First-principles data

HSE06 predicts that Al substituting for Zr near the a-ZrO<sub>2</sub>/a-Al<sub>2</sub>O<sub>3</sub> interface (a-ZrO<sub>2</sub> side, 0.7 Å from interface 1, site with 7 O nearest neighbors) (remark: one site in one model; includes a wider rearrangement of the stack; involves a charge at which the stack's own anions bond to each other; this method missed its lab check) has a thermodynamic transition level ε(+1/-1) relative to the valence band maximum of amorphous ZrO<sub>2</sub> of 1.40 eV, a depth of the (+1/-1) defect level below the conduction band edge of amorphous ZrO<sub>2</sub> of 3.66 eV, a thermodynamic transition level ε(+1/-1) relative to the valence band maximum of amorphous Al<sub>2</sub>O<sub>3</sub> of 1.45 eV and a depth of the (+1/-1) defect level below the conduction band edge of amorphous Al<sub>2</sub>O<sub>3</sub> of 3.99 eV.